DFT results

Q: What does rev-vdW-DF2 give for a bilayer of GaSe-type Ga2SSe (Se-Ga-Ga-S from the bottom) on SnS2 in AbC CaaC stacking (stacking notation starts at the bottom, capitals mark anions, common in-plane lattice imposed on the layers) (remark: not checked against measurements; sensitive to the choice of valence shells)?
A: The energy relative to AbC AbbA stacking is 73.58 meV per unit cell and the interlayer distance between facing atomic planes is 3.765 Å.

Q: What does LDA give for a bilayer of GaSe-type GaInS2 (S-In-Ga-S from the bottom) on HfSe2 midway between AbC AbbA and AbC BccB stacking (stacking notation starts at the bottom, capitals mark anions, common in-plane lattice imposed on the layers) (remark: not checked against measurements)?
A: The energy relative to AbC AbbA stacking is 25.33 meV per unit cell, the interlayer distance between facing atomic planes is 3.022 Å and the electrostatic potential offset between vacuum plateaus (top minus bottom) is 369.8 mV.

Q: What does r2SCAN+rVV10 give for a bilayer of GaSe-type Ga2SSe (Se-Ga-Ga-S from the bottom) on PtSe2 midway between AbC AbbA and AbC BccB stacking (stacking notation starts at the bottom, capitals mark anions, common in-plane lattice imposed on the layers) (remark: not checked against measurements)?
A: The energy relative to AbC AbbA stacking is 12.01 meV per unit cell, the interlayer distance between facing atomic planes is 3.341 Å and the electrostatic potential offset between vacuum plateaus (top minus bottom) is -86.6 mV.

Task: estimate the optB86b-vdW result for a bilayer of GaSe-type GaInS2 (S-In-Ga-S from the bottom) on PtSe2 in AbC CaaC stacking (stacking notation starts at the bottom, capitals mark anions, common in-plane lattice imposed on the layers) (remark: not checked against measurements; sensitive to the choice of valence shells).
Answer: energy relative to AbC AbbA stacking 81.40 meV per unit cell and interlayer distance between facing atomic planes 3.653 Å